Calculated properties

alpha-quartz SiO$_{2}$, Al$_\text{Si}$ by r2SCAN with HSE06 band edges (remark: a further charge may be stable; this method missed its lab check) => q$_{max}$ (stable charge states) 0.00 e, lowest stable charge state -1 e
adsorbed TaHBr$_{4}$ on Al-terminated Al$_{3}$Ta(110) by rev-vdW-DF2 (remark: this method missed its lab check) => formation energy with Ta(s), HBr(g) and H$_{2}$(g) as reference states -5.70 eV
hydroxylated α-Al2O3(0001), with 15.3 bridging OH per nm², reaction O-H* + O-SiH2(NHtBu)* → (O)2SiH2* + tBuNH2 (later ligand exchange; following O-H* + SiH2(NHtBu)2 → O-SiH2(NHtBu)* + tBuNH2; the grafted Si is bonded to one O of the surface), 1.37 nm² cell by HSE06-D3(BJ)//r2SCAN+rVV10 (remark: r2SCAN+rVV10 missed its lab check on barriers; a higher saddle may lie on the way; the by-product is still bonded) => reverse activation energy from the adsorbed products 0.32 eV
aqueous [Cd(C6H5O7)(H2O)5]⁻, capped trigonal prismatic, singlet, ligand bound by 1 alcohol OH and 1 carboxyl O, protonated at coordinated alcohol O; ligand, in any protonation state: citrate by ωB97M-V/SMD//B3LYP-D4 with no outer waters => ε$_{HOMO}$ -9.525 eV, orbital energy of the possibly diffuse LUMO 0.532 eV, ΔG$_{solv}$ (implicit solvent) -481.1 kJ/mol, electric dipole moment with respect to the center of mass 24.45 D
the transition state of the gas-phase reaction Ru(cymene) + Si(OH)(NH2)3 → RuH(OSi(NH2)3)(cymene), triplet path; second reactant: a molecular model of a silanol on nitride; surface modeled: silicon nitride; cymene: p-cymene by ωB97X-D3(BJ) (remark: another of the model's groups binds in the highest saddle, which may lie too low) => imag. freq. (abs. value) 733 cm⁻¹, bond length d_Ru–N of the additional bond between the two reacting species 2.16 Å, Mayer bond order (MBO) of the additional Ru–N bond linking the reactants 0.44, Hirshfeld fragment charge (first reactant) 0.30 e, fragment spin population of reactant 1 1.50
SiH$_{2}$I on Si-terminated tetragonal MoSi$_{2}$(112) with 16.9 preadsorbed Si atoms/nm², simulation cell of 1.24 nm² in the surface plane by optB88-vdW//rev-vdW-DF2 (remark: the same calculation in rev-vdW-DF2 missed its lab check on clean surfaces; the surface itself rearranges; the layer rearranges into a lower form than its reference; the layer has a lower arrangement that the search missed) => ΔE$_{form}$ with SiH$_{4}$, HI and H$_{2}$ gases as the energy reference -1.88 eV, change in adsorption energy relative to the clean surface (positive = weaker binding) -0.10 eV
gas-phase reaction Al(CH3CH(CH3)O)(CH3)2 + cyclo[OSiH2OSiH2] → Al(OSiH2OSiH2CH3)(CH3CH(CH3)O)(CH3), second reactant: a molecular model of a siloxane ring of two Si; surface modeled: silica by ωB97X-D3(BJ) (remark: the new group bends back onto the metal, which a surface may not allow) => Hirshfeld charge at the Al center of the product 0.57 e, reaction-centre Si charge in the product by Hirshfeld partitioning 0.46 e
CH$_{2}$CH$_{2}$CH$_{2}$CH$_{2}$CHCH ring adsorbed on Mo(321) by detailed balance with unit sticking on RPBE//rev-vdW-DF2 (remark: the same calculation in rev-vdW-DF2 missed its lab check on binding energies) => desorption rate constant at 200 °C, log10(k/s⁻¹) 10.5, desorption rate constant at 300 °C, log10(k/s⁻¹) 11.7, desorption rate constant at 400 °C, log10(k/s⁻¹) 12.5
low-density amorphous InGaZnO$_{4}$ (mass density 4.75 g/cm³) containing an H_i defect, averaged over sites by HISS + transition-state theory with r2SCAN prefactors (remark: a learned potential made the glass; not checked against measurements; in r2SCAN it would probably ionise first at some sites) => common logarithm of the jump frequency in s⁻¹ for the lowest-barrier H migration step among metal cations, charge state -1, at 100 °C 2.8, common logarithm of the jump frequency in s⁻¹ for the lowest-barrier H migration step among metal cations, charge state -1, at 250 °C 5.7, common logarithm of the jump frequency in s⁻¹ for the lowest-barrier H migration step among metal cations, charge state -1, at 400 °C 7.3
bare, unpassivated (110) RuAl, surface Ru atom (bonded to 6 Al and 4 Ru, and to O of the adsorbate; 0.1 Å above the adsorbate-free surface's top heavy atom) beside intact adsorbed MeOH, coverage = 1.00/nm2 by r2SCAN ΔSCF on r2SCAN+rVV10 geometries (remark: its lab check passed, but had no case like this; its calibration, in a metal, may not carry over) => Ru 3d5/2 core-electron binding energy (CEBE) from E$_{F}$ on a scale anchored to one measured line 278.81 eV
cubic Ir in Fm$\bar{3}$m, intrinsic stacking fault (ISF) on (111), ε$_{⊥}$ = +3% (tension positive), energies as enthalpies at the resulting constant normal stress by r2SCAN meta-GGA (remark: rough) => normal displacement across the fault (positive for expansion) 0.03 Å
trigonal Te in P3$_{1}$21, Ru$_\text{i}$ by r2SCAN+rVV10 (remark: this charge state isn't settled) => nearest-neighbour distance d$_{NN}$ of Ru (neighbour: Te), charge 0 2.53 Å
amorphous silicon oxyfluoride (SiOF) whose F atomic fraction is 7% (represented by Si$_{36}$F$_{8}$O$_{68}$), reaction Si-O + HCl → Si-Cl + H-O of one molecule with one Si-O bond, prior to exposure to the molecule, single site chosen for low TS energy: bond length 1.62 Å, attacked Si bound to 4 O, leaving O bound to 2 Si at 131° to the bond by r2SCAN+rVV10 (remark: the glass is a bond-switching model) => Bader effective charge of the Si being attacked 3.28 e, net atomic charge of the leaving O from Bader analysis -1.62 e
glassy Sc$_{2}$O$_{3}$, reaction Sc-O + H2O → Sc-OH + H-O of one molecule with one Sc-O bond, attack at the Sc of one ScO7 unit, on a typical 2.31 Å bond whose leaving O is shared by 4 Sc at 90°, 100° and 132° to it by PBE0-D3(BJ) on r2SCAN+rVV10 geometries (remark: a learned potential made the glass; a higher saddle may lie on the way) => calculated electronic gap of the cell at k = 0 in the transition state (TS) 6.11 eV
amorphous In-Ga-Zn oxide (In:Ga:Zn = 1:1:4), O atom (of a hydroxyl; neighbours Ga at 1.92 Å (which has 4 O), Zn at 2.09 Å (4 O), Zn at 2.14 Å (4 O); H at 1.004 Å; 1.0 Å from the defect) at interstitial H (charge +1; as a hydroxyl; nearest metals Ga at 2.5 Å, Zn at 2.5 Å, Zn at 2.5 Å, Zn at 2.6 Å and Zn at 2.9 Å) by r2SCAN meta-GGA (remark: such values missed their lab check; a learned potential made the glass) => oxygen-17 quadrupolar coupling C_Q -4.42 MHz, EFG tensor asymmetry 0.28
Ga-doped 3C-SiC (F-43m, 7.6×10²⁰ cm⁻³, 1.56% of C sites substituted), periodically repeated neutral dopants, lattice constants fixed at the undoped r2SCAN values, no SOC by r2SCAN meta-GGA (remark: not checked against measurements) => change in VBM energy due to doping, with the host atom cores as reference -0.117 eV, retained spectral weight at the valence band maximum (VBM) 83 %, Ga contribution to the valence band maximum 1.1 %, E$_{v}$(minority spin) − E$_{v}$(majority spin) 0.011 eV, dopant-induced CB edge shift (host-core reference) 0.016 eV, CBM spectral weight 98 %
the gas-phase dissociative ionization e⁻ + BMe2(OH) → BMe2⁺ + OH + 2 e⁻ by B2GP-PLYP-D3(BJ)//ωB97X-D3(BJ) (remark: not checked against measurements) => 0 K thermochemical threshold energy 12.32 eV
wurtzite Al$_{0.67}$Sc$_{0.33}$N with substitutional Be on 6.25% of cations, charge-compensated by N vacancies on 2.08% of the N sublattice, fully relaxed, single Al$_{29}$Sc$_{16}$Be$_{3}$N$_{47}$ SQS by r2SCAN meta-GGA (remark: the same calculation in r2SCAN+rVV10 missed its lab check) => squared thickness-mode coupling factor k_t² 19.9 %
unsaturated bond on a C atom bonded to three Si atoms, close to the interface of Al$_{2}$O$_{3}$ on 4H-SiC(0001), 1.0 Å into the 4H-SiC from interface 2, the C face, (000-1), of 4H-SiC against Al2O3, total charge +1, reaction: C-H → bare C + H in a nearby bond by r2SCAN meta-GGA (remark: one path at one site in one model; the products have a lower arrangement; the same calculation in HSE06 missed its lab check) => energy of the final state relative to the neutral passivated site alone and a hole at the valence edge of 4H-SiC 1.16 eV
gaseous ZnMe, name: methylzinc by B2GP-PLYP-D3(BJ)//ωB97X-D3(BJ) (remark: not checked against measurements) => vertical ionisation energy (VIE) 7.30 eV, IP_ad 7.23 eV, electron affinity at the fixed neutral geometry 0.69 eV, EA_adiab 0.76 eV, anion vertical detachment energy 0.80 eV
amorphous HfO$_{2}$ surface with an OH density of 6.7 nm⁻², reaction O-H* + Ru(tmm)(CO)3 → O-Ru(CO)3(tmm·H)* (Ru(tmm)(CO)3 = tricarbonyl(trimethylenemethane)ruthenium) at a full inhibitor layer of bis(dimethylamino)dimethylsilane (bound by SiMe2(NMe2)2 + H* → SiC4H12N* + C2H7N; 1.7 per nm²), surface cell area 1.19 nm², p = 10 Pa by transition-state theory on optB88-vdW//r2SCAN+rVV10 (remark: not checked against measurements; one patch of a glass that a learned potential made; the product can fall back, so it assumes a further step that takes 1 s; with estimated vibrations) => log₁₀ of the net reaction rate per surface site (s⁻¹) at 150 °C, side reactions ignored -26.4, log₁₀ of the net reaction rate per surface site (s⁻¹) at 250 °C, side reactions ignored -24.1, log₁₀ of the net reaction rate per surface site (s⁻¹) at 350 °C, side reactions ignored -22.6
gaseous Te(OMe)2, name: dimethoxotellurium by ωB97M-V without VV10//ωB97X-D3(BJ) (remark: not checked against measurements) => mean static electronic polarizability volume α′ 11.1 Å³
Ru(0001), with a quarter layer of O in hcp hollows (2×2), Cl atom (in ClHSi; bonded to Si, and to Ru of the surface) of reacted SiH3Cl (split into ClHSi (on O and Ru) and 2 × H (on Ru)), coverage 0.99 per nm² by PBEsol ΔSCF on r2SCAN+rVV10 geometries (remark: its lab check passed, but had no case like this; other products may be lower) => Cl 2p3/2 core-electron binding energy (CEBE) from E$_{F}$ on a scale anchored to one measured line 198.99 eV
gaseous SiH3(OCH2CF3), name: (2,2,2-trifluoroethoxy)silane by binary-encounter-Bethe (BEB) theory on Hartree-Fock orbitals with an ωB97M-V threshold (remark: not checked against measurements) => 12 eV total electron ionisation (EI) cross-section 0.0803 Å², 15 eV total electron ionisation (EI) cross-section 0.573 Å², 20 eV total electron ionisation (EI) cross-section 2.12 Å², 30 eV total electron ionisation (EI) cross-section 5.66 Å², 50 eV total electron ionisation (EI) cross-section 9.37 Å², 70 eV total electron ionisation (EI) cross-section 10.7 Å²
single Mo adatom on uncoated TiC(100) by r2SCAN+rVV10 => adatom–C bond length (shortest) at the lowest-barrier diffusion transition state 1.78 Å, height h at the TS of the most favorable hop, above the top atom of the clean surface 1.73 Å, Bader charge at the transition state for the most favourable hop 0.26 e, magnitude of the Hirshfeld atomic spin population N↑ − N↓ of the adatom at the easiest hop's saddle point 0.00 μ_B
second intermediate in the aqueous cleavage of the Si-N bond of Si(NHSiH3)2F-NHSiH3 (a cluster model of silicon nitride) by F⁻, 3 further explicit waters, etchant at 1 mol/L, associative path; at this point: adduct by B3LYP-D4/C-PCM => d(Si–N) for the bond to the leaving group 1.733 Å, length of the new Si-O bond 1.686 Å, ∠(new ligand–central atom–leaving group) 119 deg
bare Cu(111) versus methylated amorphous SiO$_{2}$ (a model of SiOCH), with 2.8 Si-CH$_{3}$ and 1.4 OH per nm², initial uptake of RuO4 after the inhibitor 1-hexyne (100 Pa; a full layer wherever it stays), under 10 Pa of precursor by transition-state theory on rev-vdW-DF2//r2SCAN+rVV10 (no better than guessing on published processes) (remark: this method missed its lab check on sticking probabilities; first steps on ideal surfaces, not a film's selectivity; one patch of a glass that a learned potential made; the slab may have a lower form; this approach missed its lab check on selectivity; uptake on Cu(111) is rough; uptake on SiOCH may be too low) => log10(R_Cu(111)/R_SiOCH) for uptake at 150 °C 13.8, log10(R_Cu(111)/R_SiOCH) for uptake at 250 °C 4.6
an O vacancy with added H near the interface of amorphous HfO2 on amorphous InGa3Zn2O8, 0.1 Å into the amorphous HfO2 from interface 2 by HISS (remark: one site in one model; shallow levels aren't counted; the passivant doesn't stay bonded at the defect; a nearby site is lower; a lower state of another sort isn't counted) => stable charge state at the VBM of amorphous InGa$_{3}$Zn$_{2}$O$_{8}$ 3 e, stable charge state at the CBM of amorphous InGa$_{3}$Zn$_{2}$O$_{8}$ 1 e
pristine (100) surface of TiN, reaction TiCl4 → TiCl3* + Cl*, lateral cell area: 1.16 nm² by rev-vdW-DF2//r2SCAN+rVV10 (remark: r2SCAN+rVV10 missed its lab check on barriers; a structure isn't fully relaxed; the path was followed in a higher electronic state) => activation barrier from the adsorbed state 1.23 eV, TS energy relative to separated reactants -2.61 eV
gaseous IF6, name: iodine hexafluoride by CCSD(T)//ωB97X-D3(BJ) (remark: not checked against measurements) => vertical ionisation energy (VIE) 10.69 eV, IP_ad 9.93 eV, electron affinity at the fixed neutral geometry 4.07 eV, EA_adiab 5.20 eV, anion vertical detachment energy 5.99 eV
a single Cu adatom on two layers of pseudomorphic Pd on W(110) by r2SCAN+rVV10 (remark: the added element's arrangement is assumed) => shortest distance to an Pd atom at the most stable adsorption site 2.43 Å, adatom z coordinate at its ground-state site, with the clean surface's topmost atom at z = 0 1.49 Å, Bader charge at the most stable site 0.24 e, unsigned Hirshfeld spin moment of the adatom in its ground-state adsorption site 0.00 μ_B
aqueous cleavage of the P-O bond of [PH(O)2-OCH2CH3]⁻ by acid hydrolysis with H3O⁺, adduct-free direct pathway, 1 M etchant, 3 added explicit waters by PBE0-D3(BJ)/SMD//B3LYP-D4 (remark: this method missed its lab check) => free energy of the pre-reaction complex with respect to the isolated reactants at 25 °C -7.9 kJ/mol, free energy of activation (ΔG‡) measured from the separate reactants for replacing one P-O bond by a new P-O bond with 2 hydrogen transfers at 25 °C 105.2 kJ/mol, Gibbs free energy change from the separated reactants to the product complex at 25 °C -20.0 kJ/mol